Computed values

At the PBE0-D3(BJ) level, gaseous Mg(acac)2(OMe2) (acac: acetylacetonato) shows a shortest centre–ligand Mg–O bond length of 1.976 angstrom, a longest Mg-O bond length, centre to ligand of 2.124 angstrom, an intrinsic atomic orbital (IAO) charge of the central Mg atom of 1.65 e and an atoms-in-molecules (AIM) charge of the central Mg atom of 1.78 e. According to PBE0-D3(BJ), gaseous Mg(acac)2(OH2) (acac: acetylacetonato) has a shortest centre–ligand Mg–O bond length of 1.968 angstrom, a longest Mg-O bond length, centre to ligand of 2.122 angstrom, an intrinsic atomic orbital (IAO) charge of the central Mg atom of 1.65 e and an atoms-in-molecules (AIM) charge of the central Mg atom of 1.77 e.